Calculated properties

* CaB$_6$ (Pm-3m, No. 221), (211) facet: r2SCAN+rVV10 surface energy γ 2.54 J/m^2
* hexagonal NbSi$_2$, (21-31) facet: r2SCAN surface energy γ 2.18 J/m^2
* IrNi$_5$Te$_4$ (Pm, No. 6), (001) facet, spin polarization neglected: r2SCAN surface energy γ 0.30 J/m^2
* AlSb (P6$_3$mc, No. 186), (10-10) facet: r2SCAN surface energy γ 0.73 J/m^2
* Tc$_6$Re$_8$W$_9$Ti$_9$ (Fm-3m, No. 225), (331) facet: PBEsol surface energy γ 3.44 J/m^2
* Ir3Pt5P3 (R3m), (10-11) surface: r2SCAN surface energy γ 1.51 J/m^2
* Hg$_2$Zr$_2$Hf$_2$C$_3$ (P-3m1, No. 164), (0001) facet: r2SCAN surface energy γ 0.65 J/m^2
* Ta$_2$TiON$_4$ (Cmcm, No. 63), (001) facet: r2SCAN surface energy γ 1.11 J/m^2